Simulation summary

We ran DFT (PBEsol) on FePtGa₂ (P4/mmm) and found that its Fermi velocity averaged over the Fermi surface is 4.726 10⁵ m/s.

When YbSi (Cmcm) (uniaxial [100] strain of +1.6%, laterally clamped) is calculated with DFT (PBEsol) (remark: doubtful), the Fermi velocity averaged over the Fermi surface is 3.668 10⁵ m/s.

When LaIn₃ (Pm-3m) is calculated with DFT (PBEsol) (remark: doubtful), the Fermi velocity averaged over the Fermi surface is 5.822 10⁵ m/s.

We ran DFT (PBEsol) on SiGe (P6₃/mmc) and found that its Fermi velocity averaged over the Fermi surface is 11.36 10⁵ m/s, its Voigt–Reuss–Hill shear modulus is 27.79 GPa, its E_VRH is 74.92 GPa and its E − E(Pmma) is 257.4 meV atom⁻¹.

We ran DFT (PBEsol) on YPb3 (Pm-3m) (remark: doubtful) and found that its Fermi velocity averaged over the Fermi surface is 6.481 10⁵ m/s.

When α-tantalum hemicarbide (P-3m1) (-1% biaxial strain parallel to (0001)) is calculated with PW91 (remark: doubtful), the Fermi velocity averaged over the Fermi surface is 4.020 10⁵ m/s.

When HgSiNP (P-6m2) is calculated with rev-vdW-DF2 (remark: doubtful), the Fermi velocity averaged over the Fermi surface is 3.332 10⁵ m/s.

When LuIn₃ (Pm-3m) is calculated with vdW-DF-cx (remark: doubtful), the Fermi velocity averaged over the Fermi surface is 7.411 10⁵ m/s.